Calculated properties

With r2SCAN+rVV10, we obtain for R3̄c AlF₃(101̄1) on a R3̄m Ba₃As₂O₈(0001) substrate a work of separation of 0.18 J/m², a shortest distance across of 2.84 Å and an interface dipole of 0.14 eV.

Calculations on a Li contact on α-Ga₂O₃(0001) with r²SCAN yield an interface energy of -6.93 J/m².

With r2SCAN+rVV10, we obtain for Pm3̄m ScAl₃(110) on a F4̄3m GaAs(110) substrate (remark: this method failed a lab check: work of separation) a work of separation of 1.82 J/m².

Calculations on I-42d AgGaSe2(103) on I-42d CuInSe2(103), fit 2 with r2SCAN+rVV10 with HSE06 band edges (remark: not checked against measurements) yield a valence offset (film less substrate) of -0.32 eV and a conduction offset (film less substrate) of 0.32 eV.

Calculations on an Ir(001)/Mo₂C(111) stack with r2SCAN+rVV10 (remark: this method failed its lab check) yield a work of separation of 4.78 J/m², a work of adhesion (at most twice the metal's surface energy) of 4.78 J/m² and a contact angle of 70 degrees.

With r2SCAN+rVV10, we obtain for bilayer As2O3 (remark: this method failed a lab check: normal stiffness) a normal stiffness of 62.5 GPa/nm.

With r²SCAN, we obtain for crystalline MoZrN2 on amorphous ZrO2 (remark: a learned potential made the glass; this method failed its lab check) an effective work function of 3.673 eV.

With r2SCAN+rVV10, we obtain for P4/nmm ThOTe(001) on a P4̄2₁m BaTe₃(001) substrate a work of separation of 0.22 J/m², a shortest distance across of 3.78 Å and an interface dipole of 0.16 eV.

With r2SCAN+rVV10 with HSE06 band edges, we obtain for I4/m Ba₂CaWO₆(110) covered by Fm3̄m PbSe(100) a valence offset (film less substrate) of 3.16 eV.

With r²SCAN, we obtain for a solid solution of beryllium in nickel at a temperature of 500 K a free energy of segregation to grain boundaries of -0.383 eV, a segregation energy at the deepest site of -0.527 eV and a volume added per dissolved atom of -2.739 Å³.

With r2SCAN+rVV10, we obtain for Fm-3m Ca(100) on F-43m NbRuSb(100) (remark: this method failed a lab check: work of separation) a work of separation of 2.10 J/m².

Calculations on amorphous Hf0.6Zr0.4O2 on SiGe3 with r²SCAN (remark: a learned potential made the glass; this method failed its lab check) yield an insulator density of 7.466 g/cm³ and an insulator's optical permittivity of 4.256.